First-principles data

Q: What does PBEsol give for LaCoAs<sub>3</sub> (C2/m)?
A: The net moment is 0.10 μB/atom.

Q: What does optB86b-vdW give for ilmenite-type lithium metaarsenate (remark: doubtful)?
A: The hole mass (harmonic mean over directions) is 3.096 m_e.